Simulation summary

harmonic transition-state theory on r²SCAN+rVV10//rev-vdW-DF2 gives the reaction NH3* → NH2* + H* on Mo(110) precovered with 2.3 (Cp) per nm² (1.75 nm² cell) (remark: the same calculation in rev-vdW-DF2 missed its lab check on clean surfaces' barriers) a log10(k$_{1}$/s⁻¹), forward step, T = 200 °C of 7.3, a log10(k$_{1}$/s⁻¹), forward step, T = 300 °C of 8.2, a log10(k$_{1}$/s⁻¹), forward step, T = 400 °C of 8.8 and a log₁₀(k_−1/s⁻¹), reverse step, per site with θ = 1 for each reacting adsorbate, T = 300 °C of -1.8.
harmonic transition-state theory on rev-vdW-DF2 predicts that the reaction Ru(tmm)(CO)3* → Ru(tmm)(CO)2* + CO* on Ru(0001) (tmm: trimethylenemethane) (remark: this method missed its lab check on barriers; the saddle is mainly another motion than the bond's breaking) has a log10(k$_{1}$/s⁻¹), forward step, T = 200 °C of 9.1, a log10(k$_{1}$/s⁻¹), forward step, T = 300 °C of 9.7, a log10(k$_{1}$/s⁻¹), forward step, T = 400 °C of 10.1, a log₁₀(k_−1/s⁻¹), reverse step, per site with θ = 1 for each reacting adsorbate, T = 300 °C of 2.3 and a log10 γ at 300 °C, γ = reaction probability per gas-surface collision of 0.0.